Calculated properties

trigonal CsCaIrCl6 (cesium calcium iridium chloride) (P312), Mössbauer signal from 193Ir nuclei by r2SCAN+rVV10 -> chemical isomer shift of Ir relative to iridium metal -2.08 mm/s